orthorhombic FeMnGe (space group Pnma, no. 62) was studied in r2SCAN, where its shear modulus equals 64.0 GPa, its Young's modulus equals 166 GPa, its Poisson's ratio (μ) equals 0.30, its density equals 7.62 g/cc, its hydrostatic bulk modulus equals 139 GPa and its universal anisotropy index (5G_V/G_R + K_V/K_R − 6) equals 1.4.